Computed values

When a (001) slab of cubic Nb4GeSe8 (F-43m) (t_film = 10.4 Å) is calculated with PET-OMat-S (machine-learned potential), the surface energy is 0.2 J/m².

When tetragonal Fe8Co (I4/mmm) is calculated with GGA-PBEsol, the energy of formation is 0.0 eV per atom.

When titanium at the hafnium position in cubic MgHfPd2 (Fm-3m) (1 out of 8) is calculated with HSE, the density of states within about 0.4 eV of the Fermi level is 0.509 states/eV per atom.

When TaSn2SSe5 (Cm) is calculated with HSE06+D3(BJ), the density of states within about 0.2 eV of the Fermi level is 0.156 states/eV per atom.

We ran GGA-PBEsol on trigonal In3PAs2 (P-3m1) and found that its energy of formation is 0.0 eV per atom.

We ran HSE on a neutral zinc vacancy in rhombohedral LaAg2Zn (R-3m) (supercell size: 32 atoms) and found that its density of states within about 0.4 eV of the Fermi level is 0.543 states/eV per atom.

We ran r²SCAN on a neutral Sb vacancy in LaPtSb (P63mc) (24-atom cell, from the pure elements) and found that its defect formation energy is 3.5 eV.

We ran HSE on Ba4Cu8Te3Se5 (Pm) (remark: doubtful: it includes the strain energy of another functional's geometry) and found that its energy of mixing from BaCu2Te2 and BaCu2Se2 in the Pnma structure is 20.31 meV/atom.

When iron at the cobalt position in full-Heusler HfCo2Sn (1 out of 16) is calculated with r²SCAN, the density of states within about 0.4 eV of the Fermi level is 0.303 states/eV per atom, the spin polarisation near the Fermi level is 40.39 %, the net spin moment of the cell is 15.01 μB and the largest spin moment on one atom is 1.276 μB.

When sulfur at the selenium position in orthorhombic Ti3NSe (Cmcm) (1 out of 6) is calculated with r²SCAN, the density of states within about 0.4 eV of the Fermi level is 0.586 states/eV per atom.

We ran HSE on Co substituting for Zn in Mn6ZnGeN2 (P4/mmm) (1 in 4) and found that its net spin moment of the cell is 89.83 μB and its largest spin moment on one atom is 3.556 μB.

When monoclinic Co4PdNi3 (C2/m) is calculated with EAM (force field), the volume is 12 Å³ per atom.